R-stacked bilayer WSe$_{2}$ halfway between the AbA BcB and AbA CaC stackings, sites labeled bottom to top, uppercase for anions and lowercase for cations by rev-vdW-DF2 (remark: not checked against measurements; sensitive to the choice of valence shells) -> total energy minus that of the AbA BcB stacking sequence 16.40 meV per unit cell, vertical separation between the closest atomic planes of neighboring layers 3.301 Å
R-type MoS$_{2}$ homobilayer with AbA AbA stacking, biaxial strain ε = -4%, site order: bottom to top, uppercase = anion by HSE06-D3(BJ) on r²SCAN+rVV10 geometries (remark: not checked against measurements; sensitive to the layer spacing, which this method didn't relax) -> total energy minus that of the AbA BcB stacking sequence 105.24 meV per unit cell
AbA-CaC-stacked bilayer of Janus H-MoSTe (Te-Mo-S, bottom to top) on WSe$_{2}$, stacking written from the bottom layer up, anion sites capitalized, lattice mismatch fully accommodated by strain by LDA (remark: not checked against measurements) -> total energy minus that of the AbA BcB stacking sequence -7.95 meV per unit cell, vertical separation between the closest atomic planes of neighboring layers 3.260 Å, change in electrostatic potential from the bottom vacuum to the top vacuum -1277.1 mV, rigid-layer shear (C) mode frequency 18.1 cm-1, interlayer breathing mode of rigid layers 26.9 cm-1
parallel bilayer of H-MoTe2 midway between AbA BcB and AbA CaC stacking, biaxial strain ε = -4%, site order: bottom to top, uppercase = anion by optB86b-vdW (remark: not checked against measurements; sensitive to the choice of valence shells) -> total energy minus that of the AbA BcB stacking sequence 17.58 meV per unit cell, vertical separation between the closest atomic planes of neighboring layers 3.671 Å